First-principles data

| compound | space group | method | result | observed |
|---|---|---|---|---|
| MnAu8Al2 | #2 | r²SCAN | Fermi-level DOS including spin-orbit effects 0.26 per eV per atom | - |
| Cs2TeI4Br2 | #139 | r²SCAN+rVV10 | valence-band separation Ev1 − Ev2 0.24 eV | - |
| Ca3Pd4Sn2 | #12 | r²SCAN | elastic modulus c46 7.7 GPa | - |
| K2MoI4O14 | #15 | r²SCAN | K 3p PDOS per atom integrated over occupied states 6.0; centre of gravity of the occupied K 3p states with respect to the top of the valence band -10.78 eV; Mo 4d PDOS per atom integrated over occupied states 3.4; centre of gravity of the occupied Mo 4d states with respect to the top of the valence band -3.89 eV; I 5p PDOS per atom integrated over occupied states 2.2; centre of gravity of the occupied I 5p states with respect to the top of the valence band -4.82 eV | - |
| Al2O3 | P21/c | r²SCAN shifted to the HSE06 gap | n(0) 1.64; electronic contribution to the dielectric constant 2.68; real part of the complex refractive index at 589 nm 1.65; long-wavelength Δn 0.026; birefringence (λ = 589 nm) 0.027; Abbe number 72 | Al2O3 (corundum, R-3c): size of the birefringence = 0.008 (ruby and sapphire varieties); Al2O3 (phase not stated): refractive index = 1.76 (at 760 nm), electronic permittivity = 3.1 |
| HgAu2Se2 | #12 | r²SCAN+rVV10 shifted to the HSE06 gap | calculated absorption edge offset above Eg 0.01 eV; E_onset (direct absorption, α = 10/μm) 2.47 eV; 589 nm absorption coefficient due to k-conserving transitions 2.0 per μm; maximum theoretical PV efficiency for a 0.5-micrometer-thick absorber (direct absorption only) 20.8 % | - |
| Ba6RhPt | #38 | r²SCAN+rVV10 | saturation magnetization 0.011 T; Fermi-level spin polarization -12 % | - |
| Hf3TcRu2 | #123 | r²SCAN | average volume per atom 17 Å^3/atom | - |
| Nb4InC2P | #187 | r²SCAN | interband part of Im ε(ω) at a photon energy of 0.5 eV 45; interband part of Im ε(ω) at a photon energy of 0.75 eV 25; interband part of Im ε(ω) at a photon energy of 1 eV 32; interband part of Im ε(ω) at a photon energy of 1.25 eV 19; interband part of Im ε(ω) at a photon energy of 1.5 eV 20; interband part of Im ε(ω) at a photon energy of 2 eV 19 | - |
| LiTlUTe3 | Cmcm | r²SCAN+rVV10 shifted to the HSE06 gap | n(0) 2.89; electronic contribution to the dielectric constant 8.37; real part of the complex refractive index at 589 nm 2.98; long-wavelength Δn 0.225; birefringence (λ = 589 nm) 0.988; E_onset (direct absorption, α = 1/μm) 1.73 eV | - |
| La4GeAs2Te | #10 | r²SCAN+rVV10 | La 5d partial density of states at the Fermi level per eV per La atom 0.14; La 4f partial density of states at the Fermi level per eV per La atom 0.027; Ge 4s partial density of states at the Fermi level per eV per Ge atom 0.001; Ge 4p partial density of states at the Fermi level per eV per Ge atom 0.34; As 4s partial density of states at the Fermi level per eV per As atom 0.001; As 4p partial density of states at the Fermi level per eV per As atom 0.073 | - |
| KCo2MnCl8 | #148 | r²SCAN | mean atomic spin moment of cobalt including its induced spin density 3.24 Bohr magnetons; mean atomic spin moment of manganese including its induced spin density 4.48 Bohr magnetons | - |